Computed values

Calculations on Sc2TlInSe4 [P2/m] with HSE yield a calculated band gap of 0.74 eV.
Calculations on As on the N site (AsN) (site 4 of 4) in ordered Ga0.75Al0.25N [R3m] (substitution level 1/16) with vdW-DF-cx (remark: doubtful: it includes the strain energy of another functional's geometry) yield a substitution energy of 4.84 eV.